Calculated properties

DFT-r2SCAN gives a hydrogen interstitial adjacent to chlorine substituting for oxygen (H_i–Cl_O) in monoclinic zirconia (P2_1/c, #14) (defect charge -1, O site with CN = 3, C1 point symmetry) a length of the shortest H–Zr bond at the defect center in a supercell of 72 lattice sites with single-k-point sampling of 1.948 angstrom and a total spin magnetic moment of 1 μ_B.